Computed values

| Formula | Case | Functional | Remark | Result |
|---|---|---|---|---|
| fluorinated wurtzite ZnO(10-10), with 11.9 F per nm² | surface Zn atom (bonded to 2 F and O, and to Cl of the adsorbate; 1.2 Å below the adsorbate-free surface's top heavy atom) beside reacted TaCl5 (split into Cl4Ta (on F, O and Zn) and Cl (on Zn)), coverage 0.75 per nm² | PBEsol ΔSCF on r2SCAN+rVV10 geometries | its lab check passed, but had no case like this; the surface is metastable, as it has a lower form; its calibration, in a metal, may not carry over; other products may be lower | binding energy Eb of the zinc 2p3/2 level with respect to the vacuum level of the surface without adsorbates (calibrated to one measured line) 1028.13 eV |
| polar orthorhombic HfO2 (space group 29) with a cation-site Ce fraction of 6.25% | (001) epitaxial film, biaxial strain of +1%, alloy modelled by one Hf30Ce2O64 SQS, spatially uniform switching by oxygen transit through the metal planes, via Pbcm | r2SCAN+rVV10 | not checked against measurements | activation barrier for ferroelectric switching 167.7 meV per formula unit; energy difference between the reversed and initial states at fixed dopant positions -0.1 meV per formula unit; spontaneous polarization Ps (half the switched charge along c) 70.3 μC cm⁻² |
| polar orthorhombic (Pca21) Hf0.25Zr0.75O2 with Y on 6.25% of the cation sites and compensating vacancies on 1.56% of the O sites | stress-free, one quasi-random Zr23Hf7Y2O63 cell, uniform polarization reversal with oxygen crossing the cation planes, through Pbcm | HSE06 on r2SCAN+rVV10 geometries | not checked against measurements | activation barrier for ferroelectric switching 169.3 meV per formula unit |
| an O vacancy holding two H in amorphous In-Ga oxide (In:Ga = 1:2) | mean over sites | HSE06 (relaxed in HSE06) | a learned potential made the glass; not checked against measurements; only 4 of 8 sites gave a value; a larger cell would probably lower r2SCAN's barrier at some sites | minimum activation barrier for one-step conversion of two M–H bonds to one M–H bond and one O–H bond at charge 0 1.01 eV; lowest single-step Ea (2 M–H → H2, q = 0) 1.65 eV |